First-principles data

With DFT (PBEsol), we obtain for Mg2HfAl5B4 [P-6m2] a formation energy per atom of -0.24 eV/atom.
With DFT (r2SCAN), we obtain for Ti3Pt5 [Ibam] a formation energy per atom of -1.03 eV/atom.
Calculations on Ni2PdAl2 [I4/mmm] with DFT (r2SCAN) yield a formation energy per atom of -0.64 eV/atom.
Calculations on Sr3GeN [Cmcm] with r2SCAN+rVV10 yield a formation energy per atom of -0.66 eV/atom.
With DFT (r2SCAN), we obtain for ThRh4Si6 [P-6m2] a formation energy per atom of -0.69 eV/atom.
With DFT (r2SCAN), we obtain for Zn2SnSiSb4 [I-4] a formation energy per atom of -0.06 eV/atom.
With DFT (r2SCAN), we obtain for Ti2CH [R-3m] a formation energy per atom of -0.79 eV/atom.
Calculations on Zr5RuSn2 [I4/mcm] with r2SCAN+rVV10 yield a formation energy per atom of -0.55 eV/atom.